Q: What does DFT (r2SCAN) give for SiSn (space group R$\bar{3}$m) (-0.5% [0001] uniaxial strain)?
A: The cell parameter a is 4.213 angstrom, the c lattice constant is 21.09 angstrom, the D$_{calc}$ is 4.511 g/cm^3, the mean nearest-neighbour (NN) spacing is 2.550 angstrom, the minimum first-shell distance around Si is 2.517 angstrom and the largest Si–ligand distance in the first coordination shell is 2.584 angstrom.

Q: What does DFT (r2SCAN) give for CoPdP (space group P4/nmm)?
A: The cell parameter a is 3.584 angstrom, the c lattice constant is 5.800 angstrom, the D$_{calc}$ is 8.752 g/cm^3 and the mean nearest-neighbour (NN) spacing is 2.238 angstrom.

Q: What does DFT (r2SCAN) give for Hf$_{3}$FeRh$_{2}$ (space group P4/mmm)?
A: The cell parameter a is 3.223 angstrom, the c lattice constant is 9.683 angstrom, the D$_{calc}$ is 13.16 g/cm^3 and the mean nearest-neighbour (NN) spacing is 2.764 angstrom.

Q: What does DFT-PBEsol give for BiCuSeO (space group P4/nmm)?
A: The cell parameter a is 3.896 angstrom, the c lattice constant is 8.887 angstrom, the D$_{calc}$ is 9.049 g/cm^3, the mean nearest-neighbour (NN) spacing is 2.402 angstrom, the minimum first-shell distance around O is 2.322 angstrom and the largest O–ligand distance in the first coordination shell is 2.322 angstrom.
In the lab, it shows a = 3.921, c = 8.913 Å (298 K) and a density of 8.9 g/cm³ (ZrCuSiAs type, 298 K, theoretical density from lattice parameters).